NaNCO [#160], (11-20) surface, 6.9 Å film by LDA → E<sub>vac</sub> − E<sub>CBM</sub> 1.9 eV
anti-CdCl2-type cesium oxide, (11-20) surface, 10.3 Å film by HSE06@PBE → ionization energy 3.3 eV
ordered SnSe<sub>0.5</sub>Te<sub>0.5</sub> [#166], (11-20) surface, 4.3 Å film by PBE → calculated band gap 1.1 eV
In4AsPO10 [P1] by LDA → conduction-band effective mass 0.62 mₑ
rock salt niobium carbide, (001) surface, 11.2 Å film by SevenNet-0 (machine-learned potential) → surface energy per unit area 1.6 J/m²; vs experiment: NbC (Fm-3m): mean surface energy = 2.35 J/m²
InGa2AlP4 [Cm] by PET-MAD-S 1.6 (machine-learned potential) → formation energy per atom -0.5 eV atom⁻¹
smithsonite (zinc carbonate) by PBE → one-third of the trace of the high-frequency dielectric tensor 3.415, n<sub>avg</sub> (long-wavelength limit, mean over directions) 1.848, birefringence Δn (n<sub>e</sub> − n<sub>o</sub>) -0.255; vs experiment: refractive index = 1.7, size of the birefringence = 0.228 (smithsonite, at 589 nm)
FeNiC<sub>2</sub>O<sub>6</sub> [#148] by CHGNet 0.3.0 (machine-learned potential) → bulk modulus 88 GPa
Ti<sub>3</sub>Co<sub>3</sub>Ge<sub>2</sub>Si [#143], Sb dopant on a Ge site (next to 3 Co and 6 Ti), 1 in 6 by PBEsol → lattice parameter along the a axis 6.082 Å, c 3.738 Å, ⟨d⟩ from the doped site to its 9 NNs 2.645 Å, per-atom volume change ΔV/V<sub>0</sub> 2.023 %
Hf<sub>4</sub>AlN<sub>3</sub> [#194] by PBEsol → density of states N(E) averaged over approximately E<sub>F</sub> ± 0.4 eV 0.221 states/eV per atom
MoS2, Re substituting for Mo in a sheet, 25% Re by TPSS → workfunction 4.0 eV
Sb2S3 [R-3m], sheet, 3 layers by PBE+D3 → ionization energy 5.7 eV